Calculated properties

* substitutional Zn on Al sites at the Σ3 (112)[1-10] STGB in CsCl-structured NiAl, 1.24 solute atoms per nm²: DFT (r2SCAN) (remark: not checked against measurements) minimum E_seg with respect to an equivalent bulk NiAl site (negative if bound) -0.19 eV